Calculated properties

Compound & Theory & Remark & Shortest Mo_ads–Mo_surf distance [Å] & Minimum adsorbate–surface C–Mo distance [Å] & Minimum adsorbate–surface H–Mo distance [Å] & Minimum adsorbate–surface N–Mo distance [Å] & max. Mo-N bond length (adsorbate) [Å] & max. C-N bond length (adsorbate) [Å] \\
\hline
Mo((CH3)3CN)2(CH3NCH2)(N(CH3)2) adsorbed on Mo(321) & rev-vdW-DF2 & some starts fell apart, so it may be short-lived & 2.78 & 2.28 & 2.11 & 1.94 & 2.28 & 1.49 \\